Calculated properties

| Formula | Symmetry | Case | Functional | Remark | Result |
|---|---|---|---|---|---|
| amorphous Al2O3 with 7.2 OH per 100 Å² of surface | - | reaction CF3C2H4SH → C3H4F3S* + H* (by S-H scission), A = 1.11 nm² per cell | r2SCAN+rVV10 | this method missed its lab check on barriers; a lower path may exist; one patch of a glass that a learned potential made; the slab has a lower form | activation barrier relative to the adsorbed state 0.88 eV; transition-state energy relative to the separated reactants -0.11 eV |
| CaNi2Si2 | I4/mmm | r2SCAN structure | PBEsol + Boltzmann transport with a constant mean free path | not checked against measurements | transverse Lorentz-force magnetoresistance Δρ/ρ (mean over three axes, B × MFP = 100 T nm) 1.2 %; transverse Lorentz-force magnetoresistance Δρ/ρ (mean over three axes, B × MFP = 1000 T nm) 31 %; orbital magnetoresistance with field parallel to current (average of three axes, B times mean free path = 100 T nm) 0.62 %; orbital magnetoresistance with field parallel to current (average of three axes, B times mean free path = 1000 T nm) 16 % |
| rutile TiO2 with 2 Al for Ti and 1 O vacancy in 16 formula units | - | lowest arrangement found, (101) film at -1% biaxial strain, space group P1 | r2SCAN+rVV10 | not checked against measurements; the rutile cell can't hold a distortion that may lower it; for one orientation of the dopants | energy of the strained cell relative to the stress-free cell 6.8 meV per formula unit; mean of the two in-plane principal stresses (tension taken as positive) -3.7 GPa |
| lone nitrogen adatom on otherwise adsorbate-free β-Mo2N(001) | - | - | RPBE | the same calculation in r2SCAN+rVV10 missed its lab check on barriers | minimum activation energy for surface diffusion by hopping 1.118 eV; surface migration energy by the hopping mechanism, second easiest direction 2.219 eV |
| amorphous In-Ga-Zn oxide (In:Ga:Zn = 5:1:6) | - | Zn atom (bonded to 4 O at 1.96 to 2.10 Å), defect-free, quenched sample 4 | LAK on r2SCAN geometries | such values missed their lab check; a learned potential made the glass | QCC C_Q for Zn-67 17.0 MHz |
| the reaction CHCCHO* → CHCCO* + H* on Cu(111) | - | - | RPBE//rev-vdW-DF2 | - | intrinsic activation energy of the surface step, from the adsorbed reactant 1.09 eV; transition-state energy referenced to the vapor-phase reactant 0.39 eV |
| polar orthorhombic (Pca21) Hf0.5Zr0.5O2 with In on 12.5% of the cation sites and Ta on 12.5% of the cation sites | - | no applied stress, Hf12Zr12In4Ta4O64 quasirandom supercell (one configuration), homogeneous reversal via polar-spacer layer interchange | HSE06 on r2SCAN+rVV10 geometries | not checked against measurements; may be too low, as this method's own top may lie elsewhere | energy barrier for polarization reversal 19.8 meV per formula unit |
| neutral Te atom interacting with a neutral Re atom in vacuum | - | lowest electronic state found, relative to the separated-atom limit | scalar-relativistic r2SCAN | not checked against measurements; lacks spin-orbit coupling, which matters here | pair potential V(r) at r = 1.8 Å 7.345 eV; pair potential V(r) at r = 2 Å 0.641 eV; pair potential V(r) at r = 2.2 Å -2.252 eV; pair potential V(r) at r = 2.4 Å -3.085 eV |